{"compound": "rhombohedral Ru2IrNiSi8", "space_group": "R3m", "system": "at a pressure of 20 GPa", "method": "DFT (PBE)", "volumetric strain [%]": -9.569}
{"compound": "orthorhombic Mn2ZnS3", "space_group": "Immm", "method": "MACE-MPA-0 (machine-learned potential)", "remark": "not the ground state", "mean atomic volume [A^3/atom]": 17.1}
{"compound": "hexagonal CuIn2SnO6", "space_group": "P-6m2", "system": "at a pressure of 10 GPa", "method": "r2SCAN+rVV10", "maximum spin magnetic moment on a single atom [μB]": 0.718}
{"compound": "Nb", "space_group": "Im-3m", "method": "DFT (PBE)", "bulk modulus B0 [GPa]": 173, "experimental value": "bulk modulus 169 GPa (298 K, isothermal, ultrasonic)"}
{"compound": "half-Heusler TiNiSn", "method": "SevenNet-0+D3(BJ) (machine-learned potential)", "lowest Γ-point phonon frequency excluding acoustic modes (imaginary reported as negative) [cm-1]": 175.4}
{"compound": "Mg2SSe", "space_group": "R-3m", "system": "+2.4% biaxial strain in the (11-20) plane, other dimensions held", "method": "DFT (PBEsol)", "remark": "without LO-TO splitting", "highest Γ-point phonon frequency [cm-1]": 330}
{"compound": "MoVS4", "system": "freestanding sheet, +2% in-plane uniaxial strain perpendicular to the shortest lattice vector", "method": "optB86b-vdW", "WF [eV]": 6.13}
{"compound": "cubic ordered Ba0.75Sr0.25Te", "space_group": "Pm-3m", "method": "DFT (r2SCAN)", "directional harmonic mean hole mass ⟨1/mh*⟩⁻¹ [m0]": 0.415}